First-principles data

CoAgAl2 [P4/mmm], -1% biaxial strain in the (001) plane | DFT (PBEsol) | strain along the (001) plane normal 1.713 %
TiGeO4 [P-42_1m], biaxially strained by -0.75% in the (001) plane | r2SCAN meta-GGA | strain along the (001) plane normal 0.532 %
RbNaH2O2 [Pm], biaxially strained by +3% in the (001) plane | DFT (PBE) | strain along the (001) plane normal -1.428 %
ordered CdS0.5Se0.5 [P-4m2], biaxially strained by -3% in the (001) plane | DFT (PBEsol) | strain along the (001) plane normal 4.274 %
Sr3HfTiO7 (strontium hafnium titanium oxide) [I4mm], biaxially strained by +1.2% in the (001) plane | r2SCAN meta-GGA | strain along the (001) plane normal -0.701 %
rutile HfO2 [P4_2/mnm], biaxially strained by +1% in the (001) plane | DFT (PBE) | strain along the (001) plane normal -0.594 %
TiTaNbCo9 intermetallic [P4mm], biaxially strained by -1% in the (001) plane | DFT (PBE) | strain along the (001) plane normal 0.978 %
tetragonal AgGaS2, biaxially strained by +2% in the (001) plane | DFT-LDA | strain along the (001) plane normal -3.021 %
LiInO2 [I41/amd], +2.4% biaxial strain in the (001) plane | DFT (PBEsol) | strain along the (001) plane normal -3.255 %
ordered Ge0.5Si2.5N4 [I-4], biaxially strained by +1.5% in the (001) plane | DFT (PBE) | strain along the (001) plane normal -1.554 %
SnSi2CGe2 [I-4m2], biaxially strained by +0.8% in the (001) plane | DFT (PBEsol) | strain along the (001) plane normal -0.940 %
tetragonal TaRu, biaxially strained by -1% in the (001) plane | DFT (PBE) | strain along the (001) plane normal 1.326 %